Simulation summary

| formula | case | functional | remark | result |
|---|---|---|---|---|
| unmodified platinum (111) | ordered monolayer of the phosphonic acid C6H2F5O3P (R-PO(OH)2 → RPO3H* + ½ H2, R = pentafluorophenyl), surface density 3.75 molecules per nm², 2 in each cell | optB88-vdW on rev-vdW-DF2 geometries | this kind of calculation missed its lab check; such changes were mostly too negative; noisy by about 0.05 eV; includes a rearrangement of the surface | change in work function on coating -0.41 eV |
| unfunctionalized GaN(101̄0) | ordered monolayer of the phosphonic acid C12H24F3O3P (R-PO(OH)2 → RPO3H* + H*, R = 12,12,12-trifluorododecyl, H* on a surface anion), surface density 2.43 molecules per nm², 2 in each cell | rev-vdW-DF2 | this kind of calculation missed its lab check; such changes were mostly too negative; protons moved, so the layer isn't quite the equation's product | change in work function on coating (the step in the vacuum level, with no band bending) 0.99 eV |
| (001) face of bare monoclinic ZrO₂ | ordered monolayer of the phosphonic acid C6H7O3P (R-PO(OH)2 → RPO3H* + H*, R = phenyl, H* on a surface anion), surface density 3.73 molecules per nm², 1 in each cell | BEEF-vdW on rev-vdW-DF2 geometries | this kind of calculation missed its lab check; such changes were mostly too negative; the surface may rebuild to a lower form; includes a rearrangement of the surface | change in work function on coating (the step in the vacuum level, with no band bending) -1.39 eV |
| unfunctionalized RuAl(110) | ordered monolayer of the carboxylic acid C11H5F17O2 (R-COOH → RCOO* + ½ H2, R = 1H,1H,2H,2H-perfluorodecyl), surface density 3.19 molecules per nm², 2 in each cell | optB88-vdW on rev-vdW-DF2 geometries | this kind of calculation missed its lab check; r2SCAN+rVV10's magnetism here may be an artefact; such changes were mostly too negative; noisy by about 0.05 eV | change in work function on coating 0.94 eV |
| clean rutile GeO₂(110) slab | ordered monolayer of the phosphonic acid C6H7O3P (R-PO(OH)2 → RPO3H* + H*, R = phenyl, H* on a surface anion), surface density 3.74 molecules per nm², 2 in each cell | rev-vdW-DF2 | this kind of calculation missed its lab check; sensitive to the slab's thickness; such changes were mostly too negative; a proton has passed between the heads, so the equation gives their average form | change in work function on coating (the step in the vacuum level, with no band bending) -2.68 eV |
| unmodified cobalt (0001) | ordered monolayer of the sulfonic acid C10H5F17O3S (R-SO3H → RSO3* + ½ H2, R = 1H,1H,2H,2H-perfluorodecyl), surface density 2.72 molecules per nm², 1 in each cell | r²SCAN+rVV10 on rev-vdW-DF2 geometries | this kind of calculation missed its lab check; such changes were mostly too negative | change in work function on coating -0.94 eV |
| unmodified aluminum (111) | ordered monolayer of the carboxylic acid C12H24O3 (R-COOH → RCOO* + ½ H2, R = 11-hydroxyundecyl), surface density 4.15 molecules per nm², 2 in each cell | BEEF-vdW on rev-vdW-DF2 geometries | this kind of calculation missed its lab check; such changes were mostly too negative; a thicker slab binds a little more weakly | change in work function on coating -2.17 eV |
| hydroxylated (1̄11) surface of monoclinic HfO₂, with 2.3 terminal and 2.3 bridging OH per square nanometre | ordered monolayer of the aminosilane C14H16F17NSi (O-H* + R-SiMe2(NMe2) → O-SiMe2R* + HNMe2, R = 1H,1H,2H,2H-perfluorodecyl), surface density 2.29 molecules per nm², 1 in each cell | BEEF-vdW on rev-vdW-DF2 geometries | this kind of calculation missed its lab check; such changes were mostly too negative | change in work function on coating (the step in the vacuum level, with no band bending) 0.86 eV |